First-principles data

Crystal & Space group & System & Method & Remark & Result \\
\hline
hexagonal La2O3 & - & K in an interstitial position (K_i), in the lowest form on its migration path & HSE & not checked against measurements & relaxation volume ΔV_rel of the +1 charge state, Fermi energy at the valence band edge 14.0 Å3; relaxation volume ΔV_rel of the +1 charge state, Fermi energy at the conduction band edge 14.9 Å3 \\
InGaZnO4 & P2/m & Sn-vacancy pair (Sn_In–V_Ga), with its cations ordered, in its lowest form at each charge & HSEsol & not checked against measurements & relaxation volume ΔV_rel of the -2 charge state, Fermi energy at the valence band edge 1.9 Å3; relaxation volume ΔV_rel of the -2 charge state, Fermi energy at the conduction band edge -5.4 Å3; sensitivity of the defect formation energy to biaxial tensile strain in the (001) plane, charge state -2, electron chemical potential at the VBM -163 meV/%; formation energy change per unit tensile strain under [100] uniaxial stress, q = -2, EF at the valence band maximum -17 meV/% \\
4H-SiC & P63mc & B on C's site, in its lowest form at each charge & DD-r²SCAN & not checked against measurements & relaxation volume ΔV_rel of the -1 charge state, Fermi energy at the valence band edge 5.3 Å3; relaxation volume ΔV_rel of the -1 charge state, Fermi energy at the conduction band edge 4.8 Å3; sensitivity of the defect formation energy to biaxial tensile strain in the (001) plane, charge state -1, electron chemical potential at the VBM -109 meV/%; formation energy change per unit tensile strain under [100] uniaxial stress, q = -1, EF at the valence band maximum -43 meV/% \\
beta-Si3N4 & - & Mn replacing Si (Mn_Si), in its lowest form at each charge & HSE & not checked against measurements & V_rel (q = 0) 4.3 Å3 \\
zincblende GaP & F-43m & Mn replacing Ga (Mn_Ga), in its lowest form at each charge & r²SCAN & not checked against measurements & V_rel (q = 0) 1.1 Å3; minimum dE_f/dε over defect orientations for biaxial tensile strain in the (001) plane, charge state 0 -73 meV/%; biaxial strain coefficient of the defect formation energy ((001) plane, tensile positive), highest value over all orientations, charge state 0 26 meV/%; dE_f/dε for uniaxial stress ∥ [110] (ε > 0 in tension, q = 0, min. over orientations) -36 meV/%; dE_f/dε for uniaxial stress ∥ [110] (ε > 0 in tension, q = 0, max. over orientations) 13 meV/% \\
cubic Y2O3 & - & Si replacing Y (Si_Y), in its lowest form at each charge & DD-r²SCAN & not checked against measurements & relaxation volume ΔV_rel of the -1 charge state, Fermi energy at the valence band edge -0.8 Å3; relaxation volume ΔV_rel of the -1 charge state, Fermi energy at the conduction band edge -5.4 Å3; (dE_f/dε_∥)_min over orientations, (001) biaxial strain, tension positive, q = -1, EF = E_VBM -14 meV/%; maximum dE_f/dε over defect orientations for biaxial tensile strain in the (001) plane, q = -1, EF at the VBM 28 meV/%; lowest slope of formation energy vs. tensile strain among defect orientations, uniaxial stress along [110], charge -1, Fermi level at the valence band maximum -69 meV/%; maximum strain derivative of the defect formation energy over orientations, uniaxial tension along [110], charge state -1, Fermi level at the VBM 92 meV/% \\
zinc-blende SiGe & F-43m & B on Ge's site next to a vacancy of Si, an ordered alloy, in its lowest form at each charge & HSE & not checked against measurements & V_rel (q = 0) -23.1 Å3; minimum dE_f/dε over defect orientations for biaxial tensile strain in the (001) plane, charge state 0 126 meV/%; biaxial strain coefficient of the defect formation energy ((001) plane, tensile positive), highest value over all orientations, charge state 0 223 meV/%; dE_f/dε for uniaxial stress ∥ [110] (ε > 0 in tension, q = 0, min. over orientations) 20 meV/%; dE_f/dε for uniaxial stress ∥ [110] (ε > 0 in tension, q = 0, max. over orientations) 194 meV/% \\
low quartz (SiO2) & - & Tc replacing Si (Tc_Si), in its lowest form at each charge & DD-r²SCAN & the spin is unsure; not checked against measurements & V_rel (q = 0) 11.2 Å3 \\
hexagonal GaN & - & S-vacancy pair (S_N–V_N), in the lowest form on its migration path & HSE & the pair may not be bound; a rival form or path lies close; not checked against measurements & relaxation volume ΔV_rel of the +2 charge state, Fermi energy at the valence band edge 12.6 Å3; relaxation volume ΔV_rel of the +2 charge state, Fermi energy at the conduction band edge 24.8 Å3 \\
theta-TaN & P-6m2 & Si-vacancy pair (Si_Ta–V_Ta), in the lowest form on its migration path & GGA-PBEsol & not checked against measurements & trace of the relaxation volume tensor -4.7 Å3; on-site magnetic moment of the solute 0.0 μ_B; defect-induced change in total magnetic moment 0.0 μ_B \\
fcc Cu & - & Zr–vacancy pair (Zr_Cu–V_Cu), in the lowest form on its migration path & r²SCAN & the same calculation in PBEsol missed its lab check & trace of the relaxation volume tensor 6.2 Å3 \\
Ni3Si & Pm-3m & N migration by the interstitial mechanism, at the highest saddle for diffusion in three dimensions, N next to 1 Si and 3 Ni & r²SCAN & rough, from a coarse k-mesh & trace of the relaxation volume tensor 11.2 Å3 \\
CuAu-type In0.5Ga0.5As & - & In monovacancy (V_In), an ordered alloy, in its lowest form at each charge & HSE & not checked against measurements & relaxation volume ΔV_rel of the -1 charge state, Fermi energy at the valence band edge -26.6 Å3; relaxation volume ΔV_rel of the -1 charge state, Fermi energy at the conduction band edge -43.2 Å3; sensitivity of the defect formation energy to biaxial tensile strain in the (001) plane, charge state -1, electron chemical potential at the VBM 255 meV/%; change in formation energy per unit tensile strain under uniaxial stress along [100] of the tetragonal cell, charge state -1, Fermi level at the valence band maximum 125 meV/% \\
AuAl2 & Fm-3m & interstitial C & r²SCAN & - & relaxation volume in a 192-site supercell 11.1 Å3; separation between the defect atom and its nearest Al neighbour 2.03 Å; Bader charge on the C point-defect atom -2.56 e \\
alpha-CaF2 & - & Y replacing Ca (Y_Ca), in its lowest form at each charge & DD-r²SCAN & not checked against measurements & relaxation volume ΔV_rel of the +1 charge state, Fermi energy at the valence band edge 0.0 Å3; relaxation volume ΔV_rel of the +1 charge state, Fermi energy at the conduction band edge 11.3 Å3; sensitivity of the defect formation energy to biaxial tensile strain in the (001) plane, charge state +1, electron chemical potential at the VBM 0 meV/%; formation energy change per unit tensile strain under [110] uniaxial stress, q = +1, EF at the valence band maximum 0 meV/% \\
rocksalt MgO & - & B-F pair (B_Mg–F_O), in its lowest form at each charge & DD-r²SCAN & not checked against measurements & relaxation volume ΔV_rel of the +1 charge state, Fermi energy at the valence band edge 2.4 Å3; relaxation volume ΔV_rel of the +1 charge state, Fermi energy at the conduction band edge 12.8 Å3 \\
monoclinic ZrO2 & P21/c & Ir replacing Zr (Ir_Zr), in its lowest form at each charge & DD-r²SCAN & not checked against measurements & V_rel (q = 0) -1.0 Å3 \\
wurtzite ZnO & - & Li-vacancy pair (Li_Zn–V_O), in its lowest form at each charge & HSE & not checked against measurements & relaxation volume ΔV_rel of the +1 charge state, Fermi energy at the valence band edge 8.1 Å3; relaxation volume ΔV_rel of the +1 charge state, Fermi energy at the conduction band edge 10.7 Å3; sensitivity of the defect formation energy to biaxial tensile strain in the (001) plane, charge state +1, electron chemical potential at the VBM -109 meV/%; lowest slope of formation energy vs. tensile strain among defect orientations, uniaxial stress along [100], charge +1, Fermi level at the valence band maximum -34 meV/%; maximum strain derivative of the defect formation energy over orientations, uniaxial tension along [100], charge state +1, Fermi level at the VBM -25 meV/% \\
monoclinic HfO2 & P21/c & Ca replacing Hf (Ca_Hf), in its lowest form at each charge & DD-r²SCAN & a doubtful state; not checked against measurements & V_rel (q = 0) 5.9 Å3; slope of the defect formation energy versus biaxial strain in the (001) plane (tensile positive) for charge state 0 -145 meV/%; formation energy change per unit tensile strain under [100] uniaxial stress, defect charge 0 -58 meV/% \\
MoSi2 & I4/mmm & Cr replacing Si (Cr_Si) & r²SCAN & - & relaxation volume in a 225-site supercell 3.9 Å3; separation between the defect atom and its nearest Si neighbour 2.57 Å; distance of the Cr defect atom from the centre of its site 0.07 Å; Bader charge on the Cr point-defect atom 0.70 e; Cr defect site moment along the supercell's total magnetic moment 2.88 μ_B \\
Mo3Al & Pm-3n & W replacing Mo (W_Mo) & r²SCAN & - & relaxation volume in a 216-site supercell 0.3 Å3; separation between the defect atom and its nearest Mo neighbour 2.49 Å; Bader charge on the W point-defect atom -0.88 e \\
hcp Ru & - & substitutional vanadium dopant next to a lattice vacancy, in the lowest form on its migration path & RPBE & a rival form or path lies close; the same calculation in PBEsol missed its lab check & trace of the relaxation volume tensor -4.3 Å3 \\
rock-salt TiC & Fm-3m & O on C's site & RPBE & not checked against measurements & trace of the relaxation volume tensor -0.3 Å3; dE_f/dε for biaxial strain in the (001) plane, tension positive 8 meV/%; strain coefficient of the formation energy for uniaxial stress along [100], tension positive 3 meV/% \\
fcc Rh & - & Mg–vacancy pair (Mg_Rh–V_Rh), in the lowest form on its migration path & RPBE & the same calculation in PBEsol missed its lab check & trace of the relaxation volume tensor -2.2 Å3 \\
Au & Fm-3m & off-center O on Au's site & r²SCAN & - & relaxation volume in a 216-site supercell -0.3 Å3; separation between the defect atom and its nearest Au neighbour 2.16 Å; distance of the O defect atom from the centre of its site 1.31 Å; Bader charge on the O point-defect atom -0.83 e \\
Si-I & - & F in an interstitial position (F_i), in its lowest form at each charge & DD-r²SCAN & - & relaxation volume ΔV_rel of the +1 charge state, Fermi energy at the valence band edge 13.5 Å3; relaxation volume ΔV_rel of the +1 charge state, Fermi energy at the conduction band edge 10.8 Å3; sensitivity of the defect formation energy to biaxial tensile strain in the (001) plane, charge state +1, electron chemical potential at the VBM -106 meV/%; lowest slope of formation energy vs. tensile strain among defect orientations, uniaxial stress along [110], charge +1, Fermi level at the valence band maximum -95 meV/%; maximum strain derivative of the defect formation energy over orientations, uniaxial tension along [110], charge state +1, Fermi level at the VBM -4 meV/% \\
CaF2-type CoSi2 & - & Ti-vacancy pair (Ti_Co–V_Co), in the lowest form on its migration path & RPBE & not checked against measurements & trace of the relaxation volume tensor 4.0 Å3 \\
CoAl & Pm-3m & S diffusing interstitially, at the highest saddle for diffusion in three dimensions, S next to 2 Co and 3 Al & r²SCAN & run without spin, though r2SCAN would give the crystal moments; rough, from a coarse k-mesh & trace of the relaxation volume tensor 24.7 Å3 \\
Al3Ti & I4/mmm & W replacing Al (W_Al), the 4d Al site, D022 structure & r²SCAN & - & relaxation volume in a 256-site supercell 1.5 Å3; separation between the defect atom and its nearest Al neighbour 2.72 Å; Bader charge on the W point-defect atom -2.79 e \\
Ta & Im-3m & C in an interstitial position (C_i) & r²SCAN & - & relaxation volume in a 216-site supercell 8.5 Å3; separation between the defect atom and its nearest Ta neighbour 2.05 Å; Bader charge on the C point-defect atom -2.04 e \\
theta-Al2O3 & C2/m & F on O's site next to a vacancy of O, in its lowest form at each charge & HSE & not checked against measurements & relaxation volume ΔV_rel of the +1 charge state, Fermi energy at the valence band edge -0.6 Å3; relaxation volume ΔV_rel of the +1 charge state, Fermi energy at the conduction band edge 6.7 Å3; sensitivity of the defect formation energy to biaxial tensile strain in the (001) plane, charge state +1, electron chemical potential at the VBM 42 meV/%; formation energy change per unit tensile strain under [100] uniaxial stress, q = +1, EF at the valence band maximum -18 meV/% \\
face-centered cubic Al & - & substitutional P dopant (P_Al) & GGA-PBEsol & this method missed its lab check & trace of the relaxation volume tensor -2.6 Å3; dE_f/dε for biaxial strain in the (111) plane, tension positive 15 meV/%; strain coefficient of the formation energy for uniaxial stress along [100], tension positive 4 meV/% \\